Computed values

amorphous In-Ga oxide (In:Ga = 1:2), O atom (bonded to 3 Ga; 3.68 Å from the defect) at interstitial H (charge -1; as a hydroxyl; nearest metals Ga at 2.5 Å, In at 2.7 Å, Ga at 2.8 Å, Ga at 3.0 Å and In at 3.1 Å) / DFT (r2SCAN) (remark: not checked against measurements; a learned potential made the glass; metals trap two of the electrons, and in HSE06 such forms are almost never as stable as charge +1; without the cell's charged background, about 0.2 eV higher per unit of positive charge; with the core hole its sign may differ) / ΔEB(O 1s, initial state) with respect to the pristine-film O average: -0.20 eV / initial-state oxygen 1s core-electron binding energy minus that of the same atom without the defect: -0.02 eV
β-Si3N4(0001) with 6.0 NH2 and 6.0 NH per nm², band of the rock of NH2 bonded to Mo (one mode per cell) at the reacting site after the step N-MoF5* + NH3 → N-MoF4(NH2)* + HF (earlier: MoF6 binds at N-H and loses F as HF; one surface proton had also moved), 1.5 nm² cell / rev-vdW-DF2 (remark: not checked against measurements; the product may have lower forms) / IR intensity per cell from the dynamic dipole normal to the surface: 13 km/mol
amorphous Ru50Ta50 with one Ta atom replaced by Re, arithmetic mean over sites / DFT (r2SCAN) (remark: not checked against measurements; a learned potential made the glass; only 1 site gave a value; sites were chosen for an easy hop of the host's atom) / energy barrier for hopping into an adjacent Ta vacancy: 1.29 eV
hydroxylated monoclinic HfO2(001), with 7.6 bridging OH per nm², ordered monolayer of the silanetriol C10H7F17O3Si (O-H* + R-Si(OH)3 → O-Si(OH)2R* + H2O, R = 1H,1H,2H,2H-perfluorodecyl), 2.53 molecules per nm², 2 per cell / BEEF-vdW on rev-vdW-DF2 geometries (remark: this kind of calculation missed its lab check; such changes were mostly too negative; the silanes aren't cross-linked) / ΔΦ (vacuum level shift, no band bending): 0.47 eV
cubic NiSi2 (nickel disilicide) [Fm-3m], chromium diffusion via vacancies, on the Ni sublattice, in a pair with one Ni vacancy / DFT (r2SCAN) (remark: not checked against measurements; activation energies built on it missed their lab check) / 3D migration barrier: 3.46 eV / maximum saddle-point energy of the dopant-moving jumps, with the lowest dopant–vacancy pair as zero: 3.46 eV
tetragonal HfSiO4 (hafnium silicate) [I41/amd], substitutional tin impurity at the hafnium site, charge -1, spin 1/2, about D2d symmetry, nucleus: O with 1 Si at 1.61 Å, 1 Hf at 2.08 Å and 1 Sn at 2.39 Å, 2.39 Å from the atom with the most spin, mean of 4 alike / PBEsol on HSE06 geometries (remark: this charge is never the stable one) / ¹⁷O isotropic hyperfine coupling constant: -22.4 MHz / uniaxial hyperfine constant b of the oxygen-17 nucleus (A∥ = a + 2b): -6.30 MHz / eQV_zz/h at the ¹⁷O nucleus: -2.88 MHz / Voronoi spin population of the atom: 0.045 electrons
antipolar Pbca polymorph of ZrO2 containing 3.12% lanthanum in its cation sublattice and 1.56% hydrogen in its anion sublattice, zero stress, one Zr31LaO63H special quasirandom structure (SQS) / DFT (r2SCAN) (remark: not checked against measurements) / shortest axis of the pseudocubic unit cell: 5.063 Å / intermediate pseudocubic lattice parameter: 5.117 Å / long-axis lattice parameter of the pseudocubic cell: 5.279 Å
a-InGaO (In:Ga = 3:1), O atom (bonded to 1 In and 2 Ga; 3.34 Å from the defect) at an O vacancy (charge 0; the missing O was bonded to 3 In and 1 Ga; nearest metals In at 1.5 Å, In at 2.4 Å, Ga at 2.5 Å, In at 2.6 Å and In at 2.8 Å) / LAK on r²SCAN geometries (remark: such values missed their lab check; a learned potential made the glass; it may ionize in a larger cell; includes a lasting rearrangement of the glass) / oxygen-17 quadrupolar coupling C_Q: 5.43 MHz
the reaction H2* → 2 H* on Al/Co-terminated CoAl(110) precovered with 14.3 Al per nm², 0.91 nm² cell / RPBE//rev-vdW-DF2 (remark: the clean surface's value is doubtful; it binds differently on the clean surface) / coverage-induced shift of the transition-state energy from its clean-surface value, both relative to the gas phase: 0.55 eV
amorphous Ir45Ta55 with one Ta atom replaced by Mg, arithmetic mean over sites / RPBE on r²SCAN geometries (remark: not checked against measurements; a learned potential made the glass; only 2 sites gave a value) / ΔE_sub, reference: bulk Mg, bulk Ta: 0.92 eV
formation of the C6H6⁺/Cr(CO)2⁻ ion pair in electron collisions with free Cr(C6H6)(CO)2 molecules / ωB97M-V//ωB97X-D3(BJ) (remark: not checked against measurements; a ground state's spin is unsure; spin-contaminated) / minimum energy thermochemically required for the reaction at 0 K: 10.35 eV
reaction Mo(cyclo[CCHCHCHCH])(Cp)* → Mo(Cp)* + cyclo[CCHCHCHCH]* on Mo(111) / optB88-vdW//rev-vdW-DF2 (remark: the same calculation in rev-vdW-DF2 missed its lab check; an adsorbate's ring lies on the surface, and has nearly left its metal; the barrier may be far too high, as the path may not begin at the reactant's lowest pose) / reaction barrier measured from the adsorbed reactant: 0.93 eV
InP (indium phosphide) [F-43m], ordered alloy formed by replacing 1 out of every 8 In atoms with Cd, neutral In7CdP8 supercell, space group F-43m, uniaxial tension along [111], all other stress components relaxed / DFT (r2SCAN) / strain perpendicular to both the pulling direction and [1-10] at 1% axial extension: -0.3 % / strain perpendicular to both the pulling direction and [1-10] at 2.5% axial extension: -0.7 % / strain perpendicular to both the pulling direction and [1-10] at 5% axial extension: -1.3 % / strain perpendicular to both the pulling direction and [1-10] at 7.5% axial extension: -1.8 % / strain perpendicular to both the pulling direction and [1-10] at 10% axial extension: -2.2 % / strain perpendicular to both the pulling direction and [1-10] at 12.5% axial extension: -2.5 %
H/Si(110) (H-capped everywhere but the reacting site), band of the Si-H stretch of SiH bonded to three Si (4 modes per cell) beside the reacting site before the step GeCl4(g) → GeCl3* + Cl* (at two bonded surface atoms (bare Si and bare Si)), 1.3 nm² surface cell / r²SCAN+rVV10 (remark: not checked against measurements) / IR intensity per cell from the dynamic dipole normal to the surface: 39 km/mol
reaction Al(EtCp)* → Al* + (EtCp)* on Al-terminated NiAl(100) / harmonic transition-state theory on RPBE//rev-vdW-DF2 (remark: the barrier may be far too high, as the path may not begin at the reactant's lowest pose) / log10 of the reverse rate constant in s⁻¹ at 300 °C, per site at unit coverages: 1.7 / log10 of the reaction probability per gas-surface collision at 300 °C: 0.0
P-doped ZnSe (F-43m, 6.9×10²⁰ cm⁻³, 3.12% of Se sites substituted), non-SOC calculation, ordered array of neutral impurities, host at its undoped r2SCAN lattice constants / HSE06 on r²SCAN geometries (remark: not checked against measurements) / energy of the lowest VBM-derived level in the doped crystal relative to the undoped VBM: -0.481 eV / spectral weight of the lowest sublevel of the split valence band edge: 9 % / change in energy with doping of the next-to-lowest level arising from valence band edge splitting: 0.154 eV / spectral weight in the next-to-lowest level arising from valence band edge splitting: 89 %
AlN(10-10) with all Al on-top sites singly occupied by OH and all N on-top sites by H, band of the bend of NH bonded to three Al (mixed with the Mo-O stretch of O bonded to Mo; the highest in wavenumber of 3 such; one mode per cell) at the reacting site after the step O-H* + MoO2Cl2 → O-MoO2Cl* + HCl, 0.9 nm² surface cell / rev-vdW-DF2 (remark: not checked against measurements; the product may have lower forms) / IR intensity per cell from the dynamic dipole normal to the surface: 0.1 km/mol
tetragonal MgZnSe2 [P-4m2], substitutional iridium impurity at the zinc site, ordered alloy / r²SCAN+rVV10 with HSE06 band edges (remark: spin-orbit coupling matters here, and is left out; less sure for a partly filled d or f shell; the host's gap may be too narrow) / double donor level (+/2+) above Ev: 0.39 eV / double donor level (+/2+) below Ec: 2.55 eV / donor level (0/+) above Ev: 1.06 eV / donor ionization energy (0/+): 1.88 eV / acceptor ionization energy (−/0): 2.39 eV / acceptor level (−/0) below Ec: 0.55 eV
bixbyite yttrium oxide, substitutional iridium impurity at the yttrium site, substitutional site 8a, coordination number 6 with O ligands, mean bond length at the site 2.28 Å / hybrid DFT (HSE06) (remark: spin-orbit coupling matters here, and is left out; less sure for a partly filled d or f shell; the carriers may be the host's own; a charge may not be stable; the host's gap may be too narrow) / transition level (4−/3−) above Ev: 5.22 eV / transition level (4−/3−) below Ec: 0.44 eV
4H-silicon carbide, beryllium–boron defect pair (Be(Si)–B(C)), 4H polytype, charge 0, spin 1/2, on the hexagonal site of Si and the quasi-cubic site of C, about Cs symmetry, nucleus: Si with 4 C at 1.86 to 1.90 Å, 3.68 Å from the atom with the most spin, mean of 2 alike / r²SCAN on HSE06 geometries (remark: this charge is never the stable one; probably depends on the cell's size) / Voronoi spin population of the atom: 0.001 electrons
Ir [Fm-3m], cleavage through a sheet of In on Ir sites in the (111) plane, 3.91 In per nm² or 1 per 4 primitive cells of the plane, neutral cell, cut between atomic planes 2.22 Å apart / PBEsol on rescaled r²SCAN geometries (remark: not checked against measurements) / ideal work of separation to form two relaxed surfaces: 4.30 J m-2
reaction Co(iPr-dad)2* → Co(CH3CH(CH3)NCHCNCH(CH3)CH3)(iPr-dad)* + H* on Co/Si-terminated CoSi(100) precovered with 0.6 iPr-dad per nm², 1.56 nm² cell, iPr-dad: 1,4-diisopropyl-1,4-diazabutadiene / RPBE//rev-vdW-DF2 / coverage-induced shift of the transition-state energy from its clean-surface value, both relative to the gas phase: 0.50 eV
wurtzite gallium nitride, nitrogen–iron defect pair (N(i)–Fe(Ga)), charge +1, spin 5/2, about C1 symmetry, nucleus: Ga with 4 N at 1.93 to 1.96 Å, 3.17 Å from the atom with the most spin / DD-PBE0 on HSE06 geometries (remark: a state with opposed spins is lower; not HSE06's ground state; the isotropic part lacks core polarization) / A_iso(⁶⁹Ga): 6.71 MHz / ⁶⁹Ga anisotropic hyperfine parameter b (A∥ = a + 2b): 0.99 MHz
TiN(111)/orthorhombic Hf0.5Zr0.5O2/TiN(111) stack, Ti atom (bonded to 4 N at 2.07 to 2.15 Å and 1 O at 2.14 Å; bonded to the added N; in the electrode's outer plane that the polarization points towards) at interstitial N (1.4 Å outside the electrode's outer plane that the polarization points towards) in a stack / PBEsol ΔSCF on r²SCAN geometries (remark: atoms' shifts narrowly missed their lab check; one small model of the interface; the stack's own moments are left out) / Ti 2p CLS vs. the same atom with the defect absent: 0.26 eV / Ti 2p binding-energy shift excluding final-state screening, vs. the same atom with no defect: 0.22 eV / final-state relaxation contribution to the Ti 2p BE shift vs. the same atom with no defect: 0.04 eV
a-GaZnO (Ga:Zn = 1:1), Ga atom (bonded to 5 O; 2.49 Å from the defect) at interstitial H (charge -1; as a hydroxyl; nearest metals Zn at 2.4 Å, Ga at 2.5 Å, Ga at 2.6 Å, Zn at 2.7 Å and Ga at 3.0 Å) / DFT (r2SCAN) (remark: such values missed their lab check; a learned potential made the glass; metals trap two of the electrons; includes a lasting rearrangement of the glass; the sign means little, as η is near 1) / gallium-71 quadrupolar coupling C_Q: 14.7 MHz / EFG asymmetry parameter η: 0.91
(010)-oriented β-Ga2O3 with a hydroxylated surface, 5.8 terminal and 5.8 bridge-bonded OH per nm², reaction OH* + N2H4 → NHNH2* + H2O (surface group's replacement), 1.37 nm² supercell / RPBE//r²SCAN+rVV10 (remark: not checked against measurements; the barrier may be largely the molecule's release from another site; the path ends above the lowest product, and the step's own rise may be far lower) / overall energy barrier including desorption (largest rise from any state to a later one): 1.43 eV
O vacancy near the SiO2/Si0.75Ge0.25(110) interface, with Si0.75Ge0.25 strained to Si, distance to interface 1 = 5.1 Å, in a-SiO2, Si coordination number 2 / TASK (remark: one site in one model; one charge is only metastable; its rebonding leaves an atom further out short of a bond; the defect moves or rebonds away from this site; not converged with the cell's size; the same calculation in HSE06 missed its lab check) / ε(+2/0) − E_VBM, Si0.75Ge0.25: -0.83 eV
amorphous InGaZnO4 with a low mass density of 5.53 g cm⁻³, O atom (bonded to 1 Ga and 2 Zn; 3.01 Å from the defect) at an O vacancy holding one H (charge -1; as H on metal; the missing O was bonded to 1 Ga and 2 Zn; nearest metals Zn at 1.2 Å, Zn at 1.8 Å, Ga at 1.9 Å, Zn at 3.3 Å and Ga at 3.8 Å) / DFT (r2SCAN) (remark: such values missed their lab check; a learned potential made the glass; it may ionize in a larger cell; metals trap two of the electrons, and in HSE06 such forms are almost never as stable as charge +1) / oxygen-17 quadrupolar coupling C_Q: 5.36 MHz / EFG asymmetry parameter η: 0.71
ZrF4(100) in the β phase, ligand transfer F* + Al(CH3)2(OCH3) → OCH3* + AlF(CH3)2, which hands OCH3 to a top Zr atom (originally bonded to 6 F), 1.54 nm² supercell / rev-vdW-DF2//r²SCAN+rVV10 (remark: r2SCAN+rVV10 missed its lab check on barriers; a higher saddle may lie on the way; a lower path may exist) / intrinsic activation energy (relative to the adsorbed reactant): 0.43 eV / TS energy relative to separated reactants: -1.68 eV / reverse activation barrier relative to the adsorbed products: 0.42 eV
unmodified ZrO2(-111) in the monoclinic phase, ordered monolayer of the carboxylic acid C13H23F3O2 (R-COOH → RCOO* + H*, R = 12,12,12-trifluorododecyl, H* on a surface anion), Γ = 2.25 molecules nm⁻², 1/cell / r²SCAN+rVV10 on rev-vdW-DF2 geometries (remark: this kind of calculation missed its lab check; such changes were mostly too negative) / ΔΦ (vacuum level shift, no band bending): -0.87 eV
YAG (Y3Al5O12) [Ia-3d], K on Al's site, on the 16a site with 6 O neighbours at a mean 1.92 Å / hybrid DFT (HSE06) (remark: a lower state may be missing; the host's gap may be too narrow) / double acceptor level (2−/−) above Ev: 1.58 eV / double acceptor level (2−/−) below Ec: 4.70 eV
N dangling bond (backed by three Ga) with added OH near the interface of Si3N4 on the polar faces of GaN, at a depth of 1.0 Å in GaN, measured from interface 2 between its N face (000-1) and Si3N4 / hybrid DFT (HSE06) (remark: one site in one model; its depth differs with its charge) / total spin magnetisation in charge state 0: 0.00 Bohr magnetons